Simulation summary

According to HSE06 ΔSCF on r2SCAN+rVV10 geometries, a surface Ga atom (bonded to 5 O, and to O of the adsorbate; 1.8 Å below the adsorbate-free surface's top heavy atom) beside the adsorbed product of the step O-GaEt2* + H2O → O-GaEt(OH)* + C2H6 (earlier: GaEt3 binds at O-H and loses Et as C2H6) on OH-covered β-Ga₂O₃(010) (terminal hydroxyl density 5.8 nm⁻², bridging hydroxyl density 5.8 nm⁻²) (coverage 0.73 per nm²) (remark: its lab check passed, but had no case like this; its calibration, in a metal, may not carry over; the product may have lower forms) has an E_B(Ga 2p3/2) (adsorbate-free surface E_vac = 0, calibrated to one experimental line) of 1122.46 eV.
At the PBEsol ΔSCF on r2SCAN+rVV10 geometries level, a surface Ga atom (bonded to 3 As, and to As of the adsorbate; 0.6 Å below the adsorbate-free surface's top heavy atom) beside intact adsorbed AsH3 on clean (110)-oriented In₀.₅Ga₀.₅As surface (coverage 0.69 per nm²) (remark: its lab check passed, but had no case like this; the alloy is an ordered stand-in; its calibration, in a metal, may not carry over) shows an E_B(Ga 2p3/2) (adsorbate-free surface E_vac = 0, calibrated to one experimental line) of 1121.74 eV.
According to HSE06 ΔSCF on r2SCAN+rVV10 geometries, a Ga atom (in C2H6GaO3; bonded to O and C, and to 2 O of the surface) of the adsorbed product of the step O-GaMe2* + O3 → O-GaMe(OOOMe)* (earlier: GaMe3 binds at O-H and loses Me as CH4) on α-cristobalite SiO₂(101) surface with 4.9 single silanol groups per nm² (coverage 0.61 per nm²) (remark: its lab check passed, but had no case like this; its calibration, in a metal, may not carry over; the product may have lower forms) has an E_B(Ga 2p3/2) (adsorbate-free surface E_vac = 0, calibrated to one experimental line) of 1123.60 eV.
At the r2SCAN ΔSCF on r2SCAN+rVV10 geometries level, a surface Ga atom (bonded to 3 As, and to O of the adsorbate; 0.5 Å below the adsorbate-free surface's top heavy atom) beside intact adsorbed iPrOH on clean (110)-oriented GaAs surface (coverage 0.74 per nm²) (remark: its lab check passed, but had no case like this; its calibration, in a metal, may not carry over) shows an E_B(Ga 2p3/2) (adsorbate-free surface E_vac = 0, calibrated to one experimental line) of 1121.99 eV.
According to PBEsol ΔSCF on r2SCAN+rVV10 geometries, a Ga atom (in C2H6Ga; bonded to 2 C, and to 2 O of the surface) of the adsorbed product of the step GaMe3 → GaMe2* + Me* on bare wurtzite ZnO(10-10) surface (coverage 0.75 per nm²) (remark: its lab check passed, but had no case like this; its calibration, in a metal, may not carry over; the product may have lower forms) has an E_B(Ga 2p3/2) (adsorbate-free surface E_vac = 0, calibrated to one experimental line) of 1122.16 eV.
According to HSE06 ΔSCF on r2SCAN+rVV10 geometries, a surface Ga atom (bonded to 3 N, and to I of the adsorbate; 0.2 Å below the adsorbate-free surface's top heavy atom; one of 2 alike) beside intact adsorbed SiH2I2 on clean (10-10)-oriented GaN surface (coverage 1.01 per nm²) (remark: its lab check passed, but had no case like this; its calibration, in a metal, may not carry over; at best metastable, as a reacted form is lower) has an E_B(Ga 2p3/2) (adsorbate-free surface E_vac = 0, calibrated to one experimental line) of 1122.12 eV.
At the HSE06 ΔSCF on r2SCAN+rVV10 geometries level, a Ga atom (in CH3Ga; bonded to C, and to 4 O of the surface) of the adsorbed product of the step O-H* + O-GaMe2* → (O)2GaMe* + CH4 (earlier: GaMe3 binds at O-H and loses Me as CH4) on hydroxylated rutile SnO₂(110) with terminal OH groups at 4.7 per nm² and bridging OH groups at 4.7 per nm² (coverage 0.78 per nm²) (remark: its lab check passed, but had no case like this; its calibration, in a metal, may not carry over; the product may have lower forms) shows an E_B(Ga 2p3/2) (adsorbate-free surface E_vac = 0, calibrated to one experimental line) of 1123.25 eV.
According to PBEsol ΔSCF on r2SCAN+rVV10 geometries, a Ga atom (bonded to 3 C, and to O of the surface) of intact adsorbed GaMe3 on bare (101) surface of anatase TiO₂ (coverage 0.86 per nm²) (remark: its lab check passed, but had no case like this; its calibration, in a metal, may not carry over) has an E_B(Ga 2p3/2) (adsorbate-free surface E_vac = 0, calibrated to one experimental line) of 1121.24 eV.